crystal  symmetry  system  theory  cell volume per atom [Å3/atom]
CsZnP  P63/mmc  -  PET-OMat-S (machine-learned potential)  29.2
In<sub>4</sub>N<sub>3</sub>Sb  R3m, #160  -  GGA-PBEsol  19.1
Ge<sub>3</sub>Si  R3m, #160  under biaxial strain of +1.5% in the (0001) plane  GGA-PBEsol  22.6
AtBa<sub>4</sub>Cl<sub>3</sub>H<sub>4</sub>  I4mm, #107  -  GGA-PBEsol  24.3